HSE06 gives CGe₃Sn₂ in Imm2 (remark: doubtful: it includes the strain energy of another functional's geometry) an enthalpy of formation of 0.5 eV atom⁻¹.
N12 gives PbSrTe₂ in P3̄1m an enthalpy of formation of -0.9 eV atom⁻¹.
r²SCAN gives BiCuO₃ in P2₁/c an enthalpy of formation of -0.9 eV atom⁻¹.
SevenNet-0 (machine-learned potential) predicts that As₂Pd₇Sb₂Zn in I4/mmm has an enthalpy of formation of -0.4 eV atom⁻¹.
PBEsol predicts that Co₆Fe₅Ge in Immm has an enthalpy of formation of -0.1 eV atom⁻¹.
PBEsol gives Ge₆Mo₂W in Fmmm an enthalpy of formation of -0.2 eV atom⁻¹.
HSE06 predicts that ordered Hf₀.₅Ti₀.₅SiO₄ in Imm2 has an enthalpy of formation of -3.0 eV atom⁻¹.
MACE-MPA-0 (machine-learned potential) predicts that Co3Cu4Al7 in P4/mmm has an enthalpy of formation of -0.4 eV atom⁻¹.